First-principles data

[PBEsol+SOC] CsCl-type NiMn, +1% biaxial strain in the (001) plane, other dimensions held: density of states within about 0.2 eV of the Fermi level = 0.755 states/eV per atom, largest spin moment on one atom = 3.450 μB, largest orbital moment on one atom, in size = 0.047 μB
[vdW-DF-C09] Rh2NiSe6 [C2/m, No. 12]: density of states within about 0.2 eV of the Fermi level = 0.418 states/eV per atom
[vdW-DF2] Ca2LuRuO6 [P4/mmm, No. 123]: density of states within about 0.2 eV of the Fermi level = 0.349 states/eV per atom, largest spin moment on one atom = 1.700 μB
[r²SCAN] Sr2Cu2Al [R-3m], +2.4% biaxial strain in the (0001) plane: density of states within about 0.2 eV of the Fermi level = 0.646 states/eV per atom, energy relative to the unstrained cell = 11.64 meV/atom, mean in-plane stress, positive in tension = 2.507 GPa
[HSE06] CaVCrB6 [Imm2], +0.8% biaxial strain in the (001) plane: density of states within about 0.2 eV of the Fermi level = 0.292 states/eV per atom, energy relative to the unstrained cell = 1.709 meV/atom, mean in-plane stress, positive in tension = 3.627 GPa
[SOGGA] NiIrCu6 [P4/mmm], +2% biaxial strain in the (001) plane: density of states within about 0.2 eV of the Fermi level = 0.665 states/eV per atom, energy relative to the unstrained cell = 1.392 meV/atom, mean in-plane stress, positive in tension = 0.984 GPa
[LDA] Ni2MoTe6 [C2/m, No. 12] (remark: not the ground state; doubtful: the cells may differ in a second way, such as a distortion that only some of them made, so their differences needn't come from the stated change): density of states within about 0.2 eV of the Fermi level = 0.783 states/eV per atom, largest spin moment on one atom = 0.000 μB
[OFR2] HfNbSnS6 [R3, No. 146]: density of states within about 0.2 eV of the Fermi level = 0.253 states/eV per atom